Within r2SCAN, O vacancy in a-In2O3 (N = 180 atoms, sample 6, EF − E_CBM = 0, with respect to ½O2) (remark: a learned potential made the glass; not checked against measurements) is found to have a formation energy at the most stable site (charge +2) of 1.06 eV. Within r2SCAN, interstitial H in non-crystalline In-Ti oxide of metal ratio In:Ti = 5:1 (mean over samples, EF = Ec, versus ½H2) (remark: a learned potential made the glass; not checked against measurements; single trapped electrons weren't searched, and may be lower in hybrids) is found to have a formation energy at the most stable site (charge +1) of -1.19 eV and a formation energy at the most stable site (charge -1, counting only the hydride at -1) of 0.84 eV. H_i in a-In-W-Zn-O (In:W:Zn = 3:1:2) (N = 155 atoms, sample 1, EF − E_CBM = 0, with respect to ½H2) was studied in r2SCAN (remark: a learned potential made the glass; not checked against measurements), where its formation energy at the most stable site (charge +1) equals -0.73 eV and its formation energy at the most stable site (charge -1, counting only the hydride at -1) equals 0.29 eV. Within HISS, H_i in a-In-Sn-Zn-O (In:Sn:Zn = 4:1:1) (N = 150 atoms, sample 4, EF − E_CBM = 0, with respect to ½H2) (remark: a learned potential made the glass; not checked against measurements; includes a lasting rearrangement of the glass) is found to have a formation energy at the most stable site (charge -1, as a hydroxyl beside two trapped electrons) of 0.22 eV.